First-principles data

Q: What does DFT-LDA give for the (11-20) surface of Na6SiTe in P-6m2 (10.6 Å film)?
A: The ionization potential is 2.7 eV.

Task: estimate the DFT (PBEsol) result for the (001) surface of high-temperature clinoenstatite (MgSiO3) in C2/c (4.9 Å film).
Answer: ionization potential 5.8 eV

Q: What does DFT (PBE) give for a CuPt-ordered In0.5Ga0.5As(11-20) slab (6.3 Å film)?
A: The ionization potential is 5.0 eV.

Q: What does DFT (PBE) give for a Ga2NP(11-20) slab in P3m1 (3.6 Å film)?
A: The ionization potential is 5.4 eV.

Q: What does DFT (PBE) give for the (001) face of ZnSnO3 (zinc metastannate) in C2/m (15.3 Å film)?
A: The ionization potential is 7.7 eV.

Task: estimate the r2SCAN+D3(BJ) result for a sheet of SnSSe in P3m1 (3 layers) (remark: doubtful).
Answer: ionization potential 6.2 eV

Q: What does HSE06@PBE give for the (100) face of SiO2 (silica) in P21 (4.4 Å film)?
A: The ionization potential is 9.7 eV.
In the lab, SiO2 (amorphous) shows an ionisation energy of 9.4 eV.

Q: What does TPSS give for the (100) surface of HfSnO4 in P21/m (11.3 Å film)?
A: The ionization potential is 6.9 eV.

Task: estimate the PBEsol+D3 result for a Zn5HgTe6(010) slab in Cm (6.5 Å film).
Answer: ionization potential 5.2 eV

Q: What does r2SCAN meta-GGA give for a VTiO4(100) slab in Cmmm (12.9 Å film)?
A: The ionization potential is 6.2 eV.

Q: What does HSE06 hybrid DFT give for a (100) film of ScIn3Te4 (about 8 Å thick, with Se for the outermost Te)?
A: The ionization potential is 5.7 eV.

Q: What does r2SCAN meta-GGA give for a two-dimensional (2D) nanosheet of PbSnO2 in P4/nmm (3 layers) (remark: doubtful)?
A: The ionization potential is 3.5 eV.

Q: What does RPBE give for an ordered Sc0.6In0.4N(010) slab in Immm (4.6 Å film)?
A: The ionization potential is 3.9 eV.

Q: What does PBE+D3(BJ) give for a two-dimensional (2D) nanosheet of AuI (gold(I) iodide) in P42/ncm (3 layers)?
A: The ionization potential is 4.8 eV.

Q: What does DFT-LDA give for an ordered Ta0.5Nb0.5As(010) slab in Imm2 (3.4 Å film)?
A: The ionization potential is 5.2 eV.

Task: estimate the HSEsol result for a sheet of ZrAsBr in P3m1 (3 layers) (remark: doubtful).
Answer: ionization potential 4.0 eV

Q: What does DFT (PBEsol) give for P substituting for O (site 1 of 3) in a sheet of MoO3 (8.33% P) (remark: doubtful)?
A: The ionization potential is 7.6 eV.

Task: estimate the HSE06@PBE result for a β-silicon nitride(0001) slab (7.3 Å film).
Answer: ionization potential 6.7 eV

Q: What does HSE06@PBE give for a beta-gallium oxide(100) slab in C2/m (11.9 Å film)?
A: The ionization potential is 8.4 eV.

Q: What does DFT (PBEsol) give for a wurtzite indium phosphide(10-10) slab in P63mc (14.5 Å film)?
A: The ionization potential is 5.2 eV.
When InP (phase not stated) is measured, the ionisation energy is 5.69 eV (photothreshold).

Task: estimate the revPBE result for an ordered Cd0.5Hg0.5Se(11-20) slab in P3m1 (4.3 Å film).
Answer: ionization potential 5.6 eV

Task: estimate the DFT (PBEsol) result for a cubic silver oxide(111) slab in Pn-3m (10.9 Å film).
Answer: ionization potential 5.0 eV

Q: What does r2SCAN meta-GGA give for an alpha-cristobalite germanium dioxide(001) slab (9.0 Å film)?
A: The ionization potential is 8.3 eV.

Task: estimate the DFT (PBEsol) result for an ordered Sc0.5In0.5N(11-20) slab in R-3m (6.5 Å film).
Answer: ionization potential 4.4 eV